{"compound": "AgNi2TeO6", "space_group": "P1", "method": "r²SCAN+U", "other spins edge below the valence band top [eV]": 0.25, "other spins edge above the conduction band bottom [eV]": 1.46}
{"compound": "FeMn3As4", "space_group": "P2/m", "method": "r2SCAN", "mean Bader basin volume (Mn) [Å³]": 11.4, "mean Bader basin volume (Fe) [Å³]": 11.6, "mean Bader basin volume (As) [Å³]": 22.0}